Compound	Space group	Case	Functional	Remark	Solute–vacancy binding energy (positive = attractive) [eV]
cubic OsAl	Pm-3m	calcium diffusing by the vacancy mechanism, replacing osmium, with an osmium-site vacancy as its partner	optB86b-vdW on r2SCAN geometries	not checked against measurements	0.35